First-principles data

Q: What does PBEsol ΔSCF on r2SCAN+rVV10 geometries give for a surface Ta atom (bonded to H and 10 Ta, and to Si of the adsorbate; 0.1 Å above the adsorbate-free surface's top heavy atom; Ta-Ta 2.75 to 3.60 Å, Ta-adsorbate Si 2.50 Å) beside reacted SiH3(NiPr2) (split into C6H14NSi (on Ta) and 3 × H (on Ta)) on bare (110)-oriented tantalum surface (θ = 0.81 nm⁻²) (remark: its lab check passed, but had no case like this; other products may be lower)?
A: The core-level Ta 4f7/2 binding energy (from the Fermi level, calibrated to one measured line) is 21.81 eV and the core-level Ta 4f7/2 binding-energy shift (relative to the substrate's own line) is 0.25 eV.

Task: estimate the PBEsol ΔSCF on r2SCAN+rVV10 geometries result for a Ta atom (in Cl3H2NTa; bonded to N and 3 Cl, and to N of the surface) of the adsorbed product of the step N-TaCl4* + NH2 → N-TaCl3(NH2)* + Cl (earlier: TaCl5 binds at N-H and loses Cl as HCl) on θ-TaN(0001), with a full layer of NH in the places of the next N (θ = 1.12 nm⁻²) (remark: its lab check passed, but had no case like this; an idealized termination; the slab is probably too thin, so it may be 0.4 eV off; its calibration, in a metal, may not carry over; the product may have lower forms; less sure for a transition metal in a compound).
Answer: core-level Ta 4f7/2 binding energy (from the Fermi level, calibrated to one measured line) 24.30 eV